First-principles data

alpha-quartz SiO2 (P3221), B on Si's site next to interstitial H, charge +1, spin 1/2, about C1 symmetry, nucleus: B with 4 O at 1.37 to 1.60 Å, part of the defect, 1.48 Å from the atom with the most spin by r²SCAN on HSE06 geometries (remark: HSE06, which gave the structure, may spread the hole too far) => quadrupole coupling eQVzz/h of ¹¹B -1.61 MHz, net spin on the atom (in its Voronoi cell) -0.017 electrons
zinc-blende boron nitride, N<sub>i</sub> center, charge 0, spin 1/2, about D2 symmetry, nucleus: B with 4 N at 1.56 to 1.59 Å, 2.84 Å from the atom with the most spin, mean of 4 alike by DFT-HSE06 => quadrupole coupling eQVzz/h of ¹¹B -0.11 MHz, net spin on the atom (in its Voronoi cell) 0.000 electrons